First-principles data

| crystal | case | method | atomic-sphere magnetic moment of the NH group at t = 5.43 fs [Bohr magnetons] | atomic-sphere magnetic moment of the NH group at t = 11.43 fs [Bohr magnetons] | atomic-sphere magnetic moment of the NH group at t = 20.79 fs [Bohr magnetons] | atomic-sphere magnetic moment of the NH group at t = 32.24 fs [Bohr magnetons] | atomic-sphere magnetic moment of the NH group at t = 42.5 fs [Bohr magnetons] | atomic-sphere magnetic moment of the NH group at t = 53.44 fs [Bohr magnetons] |
|---|---|---|---|---|---|---|---|---|
| (0001) surface of β-Si3N4 bearing 6.0 F and 6.0 NH per nm² | recoil ejection of NH from the surface, kick 25° from the outward normal at a random open azimuth to the group NH as a whole, which has 2 N-Si bonds to the surface and whose N lies 1.32 Å below the highest atom, 1.50 nm² cell at 0 K, one trajectory after a recoil of 11.47 eV | r²SCAN molecular dynamics | 0.00 | 0.41 | 0.09 | 1.18 | 1.25 | 1.26 |